RPBE//rev-vdW-DF2 gives Si2H6* dissociation into SiH3SiH2* and H* on Si-terminated Mo3Si(110) with 17.7 preadsorbed F atoms per nm² (1.35 nm² cell) (remark: the surface itself rearranges; the layer rearranges into a higher form than its reference, and a lower one may exist) an ETS relative to the gas-phase reactant of 3.49 eV.
r²SCAN+rVV10//rev-vdW-DF2 gives H2O* → OH* + H* on Mo(110) precovered with 1.7 C6H6/nm² (1.75 nm² cell) (remark: the same calculation in rev-vdW-DF2 missed its lab check on clean surfaces' barriers; any barrier to entering the layer is left out) an ETS relative to the gas-phase reactant of -0.34 eV.
r²SCAN+rVV10//rev-vdW-DF2 gives the decomposition of NH3* to NH2* + H* on the (10-15) surface of ruthenium precovered with ethylbenzene at 1.8 molecules per square nanometer (1.69 nm² cell, PhEt: ethylbenzene) (remark: the same calculation in rev-vdW-DF2 missed its lab check on clean surfaces' barriers; any barrier to entering the layer is left out) an ETS relative to the gas-phase reactant of 0.05 eV.
optB88-vdW//rev-vdW-DF2 predicts that *SiH3N(C(CH3)(NCH3))(CH3) → *Me-amd + *SiH3 over Ni(111) (Me-amd: N,N'-dimethylacetamidinate) (remark: the same calculation in rev-vdW-DF2 missed its lab check; it probably has a faster way to split; only an estimate, as no saddle converged; a reactant or product has no intact minimum) has an ETS relative to the gas-phase reactant of -0.40 eV.
r²SCAN+rVV10//rev-vdW-DF2 gives the step SiH3CH3* → SiH2CH3* + H* on O-precovered CsCl-type RuSi(110) (Ru/Si termination, 13.4 O nm⁻²) (0.97 nm² cell) (remark: the same calculation in rev-vdW-DF2 missed its lab check on clean surfaces' barriers; the layer has a lower arrangement that the search missed; the surface itself rearranges; counts from the reactant's rearranged layer; the top may be too high, as its layer is in a higher form than the reactant's; may include a further rebuilding of the surface; the barrier may be too low, as DFT didn't follow the whole path) an ETS relative to the gas-phase reactant of 1.02 eV.
r²SCAN+rVV10//rev-vdW-DF2 gives the reaction NiCp2* → Ni(cyclo[CCHCHCHCH])(Cp)* + H* on Ni/Si-terminated NiSi(111) precovered with 7.8 Ni per nm² (1.54 nm² cell) (remark: the same calculation in rev-vdW-DF2 missed its lab check on clean surfaces' barriers; the barrier may be far too high, as the path may not begin at the reactant's lowest pose) an ETS relative to the gas-phase reactant of -1.98 eV.
r²SCAN+rVV10//rev-vdW-DF2 gives cleavage of SiH2I2* into SiHI2* + H* on a tetragonal MoSi2(112) slab terminated by Si and pre-covered by 9.7 CO per nm² (1.24 nm² cell) (remark: the same calculation in rev-vdW-DF2 missed its lab check on clean surfaces' barriers; the layer has a lower arrangement that the search missed; the surface itself rearranges; counts from the reactant's rearranged layer; the top may be too high, as its layer is in a higher form than the reactant's; may include a further rebuilding of the surface) an ETS relative to the gas-phase reactant of 3.23 eV.
optB88-vdW//rev-vdW-DF2 gives the surface step CpIr(cod)* → CpIr(cyclo[CCH2CH2CHCHCH2CH2CH])* + H* on the Ir(211) surface (cod: 1,5-cyclooctadiene) (remark: the same calculation in rev-vdW-DF2 missed its lab check; the barrier may be far too high, as the path may not begin at the reactant's lowest pose) an ETS relative to the gas-phase reactant of -2.83 eV.
RPBE//rev-vdW-DF2 gives the reaction Si3H8* → SiH3SiH2SiH2* + H* on Co/Si-terminated CoSi(100) precovered with 1.9 (Cp) per nm² (1.56 nm² cell) an ETS relative to the gas-phase reactant of -1.09 eV.
RPBE//rev-vdW-DF2 gives the reaction Rh(MeCp)(chd)* → Rh(chd)* + (MeCp)* on Rh(111) precovered with 10.2 H per nm² (1.57 nm² cell, chd: 1,3-cyclohexadiene) (remark: the path may rise further; any barrier to entering the layer is left out; only an estimate, as no saddle converged) an ETS relative to the gas-phase reactant of 1.50 eV.
optB88-vdW//rev-vdW-DF2 gives the bond scission step NiCl2* → NiCl* + Cl* on the Al/Ni-terminated (110) facet of NiAl decorated with Al adatoms at 12.8 nm⁻² (0.94 nm² cell) (remark: the same calculation in rev-vdW-DF2 missed its lab check on clean surfaces' barriers) an ETS relative to the gas-phase reactant of -4.10 eV and a transition-state energy relative to that on the clean surface, both referenced to the gas phase of -1.23 eV.
RPBE//rev-vdW-DF2 predicts that the reaction Ni(CH2CHCH2)(Cp)* → Ni(CH2CHCH2)* + (Cp)* on Ni-terminated δ-Ni2Si(100) (axes b < a < c) precovered with 22.9 Ni per nm² (1.05 nm² cell) (remark: the program warned about an electronic state) has an ETS relative to the gas-phase reactant of -1.43 eV.
optB88-vdW//rev-vdW-DF2 gives the surface reaction Si2H6* → SiH3SiH2* + H* on silicon-terminated NbSi2(10-12) precovered with 7.8 CH3/nm² (1.53 nm² cell) (remark: the same calculation in rev-vdW-DF2 missed its lab check on clean surfaces' barriers; the surface itself rearranges; the layer rearranges into a higher form than its reference, and a lower one may exist; may include a further rebuilding of the surface; any barrier to entering the layer is left out; only an estimate, as no saddle converged) an ETS relative to the gas-phase reactant of 0.01 eV.
RPBE//rev-vdW-DF2 predicts that the reaction SiH3N(CH3)2* → SiH2N(CH3)2* + H* on Si-terminated TaSi2(10-12) precovered with 15.7 F per nm² (1.53 nm² cell) (remark: the layer has a lower arrangement that the search missed; the barrier may be too high, as the path starts above the reactants' lowest state; the surface itself rearranges; counts from the reactant's rearranged layer; the top may be too high, as its layer is in a higher form than the reactant's; the search may have missed a lower arrangement of the layer; may include a further rebuilding of the surface; any barrier to entering the layer is left out) has an ETS relative to the gas-phase reactant of 1.42 eV.
RPBE//rev-vdW-DF2 predicts that WO2Cl2* dissociation into WOCl2* and O* on the Si-terminated (112) surface of tetragonal WSi2 with 18.5 preadsorbed W atoms per nm² (1.24 nm² cell) (remark: the barrier may be too high, as the path starts above the reactants' lowest state; the surface itself rearranges; the layer is metastable; only an estimate, as no saddle converged; further bonds break past the saddle) has an ETS relative to the gas-phase reactant of -5.00 eV.
r²SCAN+rVV10//rev-vdW-DF2 gives the dissociation of adsorbed Si3H8 into adsorbed SiH3SiHSiH3 and adsorbed H on the Si-terminated (011) surface of IrSi (b < a < c setting) precovered with 8.9 Cl per nm² (1.57 nm² cell) (remark: the same calculation in rev-vdW-DF2 missed its lab check on clean surfaces' barriers; any barrier to entering the layer is left out) an ETS relative to the gas-phase reactant of 0.27 eV.